Computed values

Crystal	Symmetry	Case	Functional	Remark	Result
missing O atom with H added, near the boundary of amorphous Al2O3 on amorphous SiO2	-	z = 0.6 Å into amorphous Al2O3, with z = 0 at interface 1	r2SCAN meta-GGA	one site in one model; a lower structure may be missing; the passivant doesn't stay bonded at the defect; includes a wider rearrangement of the stack; an unsure charge correction; its depth differs with its charge; not checked against measurements	H dissociation energy to interstitial H 3.6 Å into a-SiO2, EF at the VBM of a-Al2O3 -0.04 eV
diamond cubic Si	-	substitutional boron complexed with a carbon interstitial, charge 0, spin 1/2, about C2v symmetry, nucleus: Si with 1 B at 2.04 Å and 3 Si at 2.34 to 2.39 Å, 2.97 Å from the atom with the most spin, mean of 2 alike	HSE06 hybrid DFT	the isotropic part lacks core polarization	A_iso(²⁹Si) -124 MHz; axial component b of the ²⁹Si hyperfine tensor (A∥ = a + 2b) -8.08 MHz
non-crystalline Ga2O3	-	Ga atom (bonded to 4 O; 2.66 Å from the defect) at an O vacancy (charge +2; the missing O was bonded to 3 Ga; nearest metals Ga at 1.9 Å, Ga at 2.0 Å, Ga at 2.1 Å, Ga at 2.7 Å and Ga at 2.9 Å)	HSE06 on r2SCAN geometries	such values missed their lab check; a learned potential made the glass	⁷¹Ga quadrupole coupling constant (C_Q) -16.7 MHz
gas-phase dissociative ionization e⁻ + AlH2(iPr) → AlH(iPr)⁺ + H + 2 e⁻	-	-	r2SCAN-D4//ωB97X-D3(BJ)	not checked against measurements	thermochemical threshold at 0 K 9.98 eV
Pt_3/m-HfO2(-111) (clean surface)	-	lowest-energy isomer identified, without surface reaction	DFT (PBEsol)	the same calculation in r2SCAN+rVV10 missed its lab check	E_f/atom, referenced to the bulk metal 1.92 eV
Ge DB backed by three O atoms near the Ge(001)/GeO2 interface	-	3.7 Å into the amorphous GeO2 from interface 2, total charge 0, reaction: Ge• + H2 → Ge-H + H	RPBE	one path at one site in one model; not checked against measurements	ΔE‡ (forward) 1.56 eV; Ea,rev 0.18 eV; reaction energy 1.37 eV
WAl5 (10-12) surface	P6_322	outer planes as cut: Al2/Al2/Al2/AlW at depths of 0.0/0.5/1.0/1.5 Å	optB88-vdW//rev-vdW-DF2	not checked against measurements	E_vac − EF 4.66 eV
ferroelectric orthorhombic ZrO2	-	zirconium-site manganese	r2SCAN meta-GGA	-	unpaired electron number in the q = 0 state 3; unpaired electron number in the q = -1 state 4; unpaired electron number in the q = -2 state 5; on-site magnetic moment of Mn in the 0 charge state, integrated over the PAW sphere 2.91 μB; on-site magnetic moment of Mn in the -1 charge state, integrated over the PAW sphere 3.75 μB; on-site magnetic moment of Mn in the -2 charge state, integrated over the PAW sphere 4.52 μB
Mo(110) slab with a p(2×1) array of O adatoms in threefold-coordinated hollows (½ monolayer)	-	C atom (bonded to H and 2 C; one of 4 alike) of intact adsorbed benzotriazole, at a coverage of 0.89/nm²	r2SCAN ΔSCF on r2SCAN+rVV10 geometries	its lab check passed, but had no case like this	C 1s core-level binding energy relative to EF (calibrated against one experimental peak) 284.25 eV
trimethylsiloxy-functionalized α-cristobalite SiO2(101) (2.4 OSiMe3 and 2.4 OH per nm²) with adsorbed H2Se	-	molecularly adsorbed at 0.61 per nm²	r2SCAN+rVV10	one of several forms of this termination	shortest H-bond distance r(H···Se), surface O-H donor 2.48 angstrom; largest change in selenium-hydrogen bond length on adsorption 0.006 angstrom
gas-phase dissociative ionization e⁻ + EtSH → CH3CH2S⁺ (rearranged) + H + 2 e⁻	-	parent molecule: ethanethiol	PBE0-D3(BJ)//ωB97X-D3(BJ)	not checked against measurements	thermochemical threshold at 0 K 10.76 eV
clean TiN(100) surface	-	reaction Si(nPr)(OMe)3 → C6H15O3Si* + H* (by C-H scission, with the H going to the surface's N; Si(nPr)(OMe)3 = trimethoxy(propyl)silane), 1.16 nm² of surface per supercell	optB88-vdW//r2SCAN+rVV10	r2SCAN+rVV10 missed its lab check on barriers; crowded by its periodic images	activation energy from the adsorbed state 1.52 eV; apparent barrier (transition state vs. separated reactants) -0.61 eV